Q: What does rev-vdW-DF2//r2SCAN+rVV10 give for the etch step (*Si)(*SiH)2Si(OH) + H2O(g) + H2O(g) → (*Si)(*SiH)Si(OH)2 + *SiH2 + H2O(g) (H2O breaking the Si-Si chain bond, with a second H2O as the proton's relay) on Si(110):H (1 H per top Si) (1.25 nm² slab model) (remark: not checked against measurements)?
A: The simultaneous adsorption energy of both reactant molecules (below zero when bound) is -0.80 eV, the ΔE_rxn with reactants and products at infinite separation is 0.21 eV, the reaction energy before product desorption (relative to isolated reactants) is 0.01 eV and the desorption energy of the gas-phase product is 0.19 eV.

Task: estimate the r2SCAN+rVV10 result for the etch step (*O)2SiF2 + HF(g) + HF(g) → (*O)SiF3 + *OH + HF(g) (HF breaking the Si-O back bond, with a second HF as the proton's relay; once the site has reacted with 1 HF) on amorphous SiO2 with 4.1 OH per nm² (at a site where one Si atom starts bonded to F at 1.57, F at 1.57, O at 1.61, O at 1.61 Å, 1.45 nm² cell) (remark: not checked against measurements; one patch of a glass that a learned potential made; one site of one small amorphous model; the surface is metastable, as it has a lower form).
Answer: joint adsorption energy of both molecules prior to reaction, with negative values for bound states -1.28 eV, ΔE (separated reactants → separated products) -0.60 eV, ΔE (separated reactants → separated products, best site) -0.66 eV, ΔE from separated reactants to adsorbed products, prior to desorption -0.96 eV and product desorption energy 0.36 eV